1. m-HfO2, W_Hf-Sr_Hf, charge -2, spin 1, about C1 symmetry, nucleus: Hf with 7 O at 2.06 to 2.26 Å, 3.4 Å from the atom with the most spin: DD-PBE0 on HSE06 geometries spin density integrated over the atom's Voronoi cell 0.004 electrons
2. Si-I, S_Si-Au_Si, charge +1, spin 1, about C3v symmetry, nucleus: Si with 4 Si at 2.35 to 2.36 Å, 7.7 Å from the atom with the most spin, mean of 6 alike: PBEsol on HSE06 geometries (remark: the ground state is unsure) spin density integrated over the atom's Voronoi cell 0.017 electrons
3. 4H-SiC, Si_C-O_C, 4H polytype, charge +1, spin 1/2, on the hexagonal site of C and the quasi-cubic site of C, about Cs symmetry, nucleus: Si with 4 Si at 2.15 to 2.20 Å, part of the defect, 3.12 Å from the atom with the most spin: r2SCAN on HSE06 geometries (remark: this charge is never the stable one) spin density integrated over the atom's Voronoi cell 0.009 electrons
4. ordered Hf0.5Zr0.5O2 (space group Pc, monoclinic), Ta_Hf-La_Hf, polar orthorhombic phase, Hf and Zr in alternate (001) planes, charge -1, spin 1/2, about C1 symmetry, nucleus: Hf with 7 O at 2.04 to 2.27 Å, 5.11 Å from the atom with the most spin: PBEsol on HSE06 geometries spin density integrated over the atom's Voronoi cell 0.001 electrons
5. zinc blende InP (space group F-43m, cubic), V_In-S_P, charge 0, spin 1, about Cs symmetry, nucleus: P with 4 In at 2.56 to 2.57 Å, 4.07 Å from the atom with the most spin, mean of 2 alike: DD-PBE0 on HSE06 geometries (remark: the ground state is unsure) spin density integrated over the atom's Voronoi cell 0.046 electrons
6. A-La2O3, V_O-Hf_La, charge 0, spin 1/2, on the O site with 4 La at a mean 2.39 Å, about Cs symmetry, nucleus: La with 7 O at 2.36 to 2.70 Å, 3.76 Å from the atom with the most spin: PBEsol on HSE06 geometries (remark: this charge is never the stable one) spin density integrated over the atom's Voronoi cell 0.020 electrons
7. cubic GaP, V_Ga-O_P, charge -1, spin 1/2, about C1 symmetry, nucleus: P with 4 Ga at 2.36 to 2.41 Å, 3.97 Å from the atom with the most spin: DD-PBE0 on HSE06 geometries spin density integrated over the atom's Voronoi cell 0.040 electrons
8. rutile SnO2 (space group P42/mnm), Zn on Sn's site, charge +1, spin 3/2, about Cs symmetry, nucleus: Sn with 6 O at 2.00 to 2.16 Å, 2.16 Å from the atom with the most spin, mean of 2 alike: r2SCAN on HSE06 geometries (remark: a lower, rearranged state exists) spin density integrated over the atom's Voronoi cell -0.007 electrons
9. C-type Y2O3, Sb_Y, charge -3, spin 1/2, on the Y site with 6 O at a mean 2.28 Å, about C2 symmetry, nucleus: Y with 6 O at 2.15 to 2.36 Å, 3.67 Å from the atom with the most spin, mean of 2 alike: DFT-HSE06 (remark: this charge is never the stable one) spin density integrated over the atom's Voronoi cell 0.005 electrons, atomic s spin population ρ_s (PAW sphere) 0.001 electrons, p-projected spin magnetization within the atom's PAW sphere 0.004 electrons, d contribution to the site's PAW-sphere spin magnetisation 0.006 electrons, f-orbital spin population in the atom's PAW sphere 0.001 electrons
10. baddeleyite (ZrO2), Tc_Zr, charge 0, spin 3/2, about C1 symmetry, nucleus: Zr with 7 O at 2.05 to 2.26 Å, 3.19 Å from the atom with the most spin: DD-PBE0 on HSE06 geometries spin density integrated over the atom's Voronoi cell 0.003 electrons
11. hafnon (HfSiO4), Ti_Hf-P_Si, charge -3, spin 1, about C1 symmetry, nucleus: Ti with 7 O at 2.10 to 2.44 Å, part of the defect and with the most spin: r2SCAN on HSE06 geometries spin density integrated over the atom's Voronoi cell 1.677 electrons
12. C (space group Fd-3m, cubic), Hf_C, charge +1, spin 1/2, about Cs symmetry, nucleus: C with 4 C at 1.51 to 1.55 Å, 2.26 Å from the atom with the most spin, mean of 2 alike: r2SCAN on HSE06 geometries spin density integrated over the atom's Voronoi cell 0.015 electrons
13. wurtzite AlN (space group P63mc), Zr on Al's site next to a vacancy of N, charge -1, spin 1/2, about Cs symmetry, nucleus: Zr with 4 N at 2.12 to 2.86 Å, part of the defect and with the most spin: DFT-HSE06 spin density integrated over the atom's Voronoi cell 0.355 electrons, atomic s spin population ρ_s (PAW sphere) 0.025 electrons, p-projected spin magnetization within the atom's PAW sphere 0.018 electrons, d contribution to the site's PAW-sphere spin magnetisation 0.162 electrons, f-orbital spin population in the atom's PAW sphere 0.001 electrons